Simulation summary

formula; space group; system; method; remark; result
C2H4N2Te2; P2_1/c, no. 14; cell parameters taken from C2H4N2Se2; HSE06+D3; doubtful; directionally averaged hole effective mass (harmonic mean) 0.773 m₀
HfZr2Se6; P-31c; +1% biaxial strain in the (0001) plane; r2SCAN+D3(BJ); -; "directionally averaged hole effective mass (harmonic mean) 0.538 m₀; total energy per atom referenced to zero strain 2.108 meV/atom; average in-plane stress (tensile positive) 1.369 GPa"
Y3ScGa4O12; Pm, no. 6; -; r2SCAN+D3(BJ); -; directionally averaged hole effective mass (harmonic mean) 1.265 m₀
Al3PAs2; I-4m2, no. 119; -; DFT (LDA); -; "directionally averaged hole effective mass (harmonic mean) 0.273 m₀; VRH shear modulus G 44.94 GPa; E_Hill 113.3 GPa; elastic stiffness constant C11 148.1 GPa; elastic stiffness constant C12 30.99 GPa"
Mg2AlNbO6; Fm-3m, no. 225; -; BEEF-vdW; doubtful; directionally averaged hole effective mass (harmonic mean) 1.486 m₀
PbAs2O6; P-31m, no. 162; cell parameters taken from PbV2O6; DFT-r2SCAN; -; directionally averaged hole effective mass (harmonic mean) 0.640 m₀
Ba2Cu2Cd2Te5; P1, no. 1; under an applied pressure of 0.5 GPa; DFT-PBEsol; -; directionally averaged hole effective mass (harmonic mean) 0.345 m₀
Ga5P3As2; C2; -3% biaxial strain in the (010) plane; DFT-r2SCAN; -; "directionally averaged hole effective mass (harmonic mean) 0.198 m₀; total energy per atom referenced to zero strain 17.90 meV/atom; average in-plane stress (tensile positive) -4.626 GPa"